Calculated properties

crystal & space group & system & theory & remark & result & lab value \\
\hline
monoclinic AgBa₂Pd₂ & #15 & at the lattice parameters of Sr₂Pd₂Ag & HSE12 & - & mean density of states in a window of roughly ±0.2 eV centred on EF 0.331 states/eV per atom & - \\
orthorhombic Au₅Cr₂Si & #55 & - & PET-OMat-S (machine-learned potential) & not the ground state & frequency of the lowest Γ-point optical mode (negative values denote imaginary frequencies) 28.56 1/cm & - \\
orthorhombic O₄PtSe & #63 & pressure: 7.5 GPa & PBEsol & - & V/N 11 Å3/atom & - \\
hexagonal MgPdY & #189 & - & HSE06 & doubtful: it includes the strain energy of another functional's geometry & enthalpy of formation -0.8 eV/atom & - \\
rhombohedral GeMn₂O₆Zn & #146 & - & PET-OMat-S (machine-learned potential) & without LO-TO splitting & top zone-centre optical mode 611 1/cm & - \\
antiferroelectric CKN & - & - & LDA & - & GH 6.99 GPa; Hill Young's modulus EH 18.99 GPa; ν (Hill average) 0.358; longitudinal wave speed cL in a polycrystal 4.215 km s⁻¹; vt (polycrystal) 1.983 km s⁻¹ & - \\
trigonal Fr₂I₃K & #164 & ordered P3m1 structure with 33% unlike-atom pairs & HSE06 & - & energy relative to the P3̄m1 ordering with 33% unlike pairs 0.469 meV/atom & - \\
Ir3CuZn4 & Cmmm & - & r²SCAN & - & mean density of states in a window of roughly ±0.4 eV centred on EF 0.393 states/eV per atom; ΔE relative to the I4/mmm configuration -1.858 meV/atom & - \\
cubic NV & - & at the lattice parameters of TiN & PBEsol & without LO-TO splitting & top zone-centre optical mode 256 1/cm & - \\
orthorhombic Bi₂O₅Sn & #36 & - & MACE-MPA-0 (machine-learned potential) & - & V/N 17 Å3/atom & - \\
monoclinic Ge₃SiWZr & #5 & - & r²SCAN & - & enthalpy of formation -0.2 eV/atom & - \\
tetragonal AgBiCu₂Se₄ & #121 & - & r²SCAN & - & bulk elastic modulus 59 GPa & - \\
orthorhombic CoMoTi₃V₃ & #69 & - & SG4 & doubtful: it includes the strain energy of another functional's geometry & ΔE relative to the R3̄ configuration 10.51 meV/atom & - \\
orthorhombic NaS & #64 & +2.25% [100]/[010] shear strain & HSE06 & - & electron effective mass 0.62 m0 & - \\
beta-Cr₂N & #162 & pressure: 12 GPa & PBEsol+DMFT & - & calculated band gap 0.0 eV & Cr2N (P-31m) at ambient pressure: band gap 0 eV (metallic, no gap) \\
M-GdNbO₄ & - & - & PBEsol & - & largest on-site spin moment 6.874 μ_B & - \\